First-principles data

Formula; Symmetry; Functional; Calculated bandgap energy [eV]
Sr8Fe8O23; I4/mmm; HSE06 hybrid DFT; 0.0
CdIn2Br4; Pbam; HSEsol; 2.5
PdZn7Ge8As12P4; P1; HSE06 hybrid DFT; 0.0
Cu16Al15AsSe16S16; C2; r2SCANh; 2.0